Simulation summary

formula; symmetry; case; method; remark; result
trigonal HfMoN₂; P3̄m1, #164; -3% biaxial strain in the (0001) plane; GGA-PBE; -; out-of-plane strain ε_⊥ for the (0001) orientation 1.483 %
WTe2; -; sheet; GGA-PBEsol; without LO-TO splitting; maximum zone-center phonon frequency (no LO-TO splitting) 249 cm^-1
rhombohedral HfCrCSi; R3m, #160; at 6 GPa; r²SCAN; -; "density of electronic states g(E) within roughly 0.2 eV on either side of the Fermi level 0.444 states/eV per atom; Fermi velocity averaged over the Fermi surface 2.436 10⁵ m/s"
rhombohedral KAgBrI; R3m, #160; -; MACE-MPA-0 (machine-learned potential); -; atomic volume 33.8 Å³ per atom
ScGe₂SbS₅; -; 2D slab; LDA; doubtful; electron affinity χ 5.81 eV
orthorhombic PtPd₂; Cmcm, #63; -; SevenNet-l3i5 (machine-learned potential); -; atomic volume 15.5 Å³ per atom
monoclinic Te₂GeO₆; P2₁/c, #14; +2% uniaxial strain along [001]; PBE0@PBE; -; calculated band gap 5.89 eV
Cd2Mn3O8; C2/m; +3% biaxial strain in the (010) plane, other dimensions held; LDA; -; "largest local spin magnetic moment μ_spin 2.743 μ_B; mean in-plane stress σ_∥ (positive = tensile) 10.38 GPa"